DFT results

Within r2SCAN, hexagonal Ca5Al5Sn [No. 187] is found to have a density of 2.71 g/cm³, a formation energy with respect to competing phases of 26 meV atom⁻¹, an atomisation energy per atom of 3.31 eV atom⁻¹ and a total DOS at the Fermi energy of 0.37 per eV per atom.

Within r2SCAN, the (100) surface of YRhGa [Pnma] is found to have a surface energy γ of 1.46 J/m².

Within r2SCAN, orthorhombic ZrCoSi [No. 62] (remark: the magnetic order is undecided) is found to have a largest site-resolved magnetic moment of 0.84 μ_B, a saturation magnetisation μ_0M_s of 0.21 T, a magnitude of the spin polarization at the Fermi level of 15 % and an E(lowest non-FM order) − E(FM) of 1 meV per magnetic atom.

double perovskite Ba2LuSbO6 was studied in r2SCAN, where its bulk modulus B equals 149 GPa.

In experiments on Cr2B (I4/mcm), the density is 6.53 g/cm³ (CuAl2 type, theoretical (X-ray) density). Cr2B [I4/mcm] was studied in PBEsol, where its density equals 6.96 g/cm³, its formation energy with respect to competing phases equals -6 meV atom⁻¹ and its total DOS at the Fermi energy equals 0.85 per eV per atom.

rhombohedral Fe3O2(O2)3 [No. 166] was studied in r2SCAN, where its density equals 4.22 g/cm³, its formation energy with respect to competing phases equals 312 meV atom⁻¹, its atomisation energy per atom equals 4.19 eV atom⁻¹ and its total DOS at the Fermi energy equals 0.21 per eV per atom.

Within r²SCAN+rVV10, monoclinic Ba2BiTaO6 is found to have a ΔH_f of -2.84 eV atom⁻¹.

Within optB86b-vdW, trigonal Y3C2 [No. 164] is found to have a magnetic moment of 0.00 μB per atom.

The (011) surface plane of lammerite (Cu3(AsO4)2) was studied in r2SCAN (remark: may be polar), where its surface energy γ equals 0.81 J/m².

CdGa4Sb4Se [Cm] was studied in r²SCAN+rVV10, where its density equals 5.59 g/cm³, its formation energy with respect to competing phases equals 26 meV atom⁻¹ and its atomisation energy per atom equals 3.02 eV atom⁻¹.

The (110) surface of Sr19Al9N9 [C2/m] was studied in r²SCAN+rVV10, where its WF equals 3.04 eV.

NaErTi2O6 [Pmn21] was studied in r2SCAN, where its average volume per atom equals 10.8 Å³ per atom.

Within r2SCAN, orthorhombic NbPd2 [No. 71] is found to have an average volume per atom of 15.6 Å³ per atom.

Ag3BiTe4 [P-1] was studied in r²SCAN+rVV10, where its density equals 7.90 g/cm³, its formation energy with respect to competing phases equals 38 meV atom⁻¹ and its atomisation energy per atom equals 2.83 eV atom⁻¹.

Within r2SCAN, tetragonal Sc3SnO [No. 127] is found to have a {001} Wulff area fraction of 13.6 %.

triclinic Cu8RhB8C31N32 [No. 1] was studied in r2SCAN, where its elastic shear modulus equals 8 GPa and its Young modulus equals 22 GPa.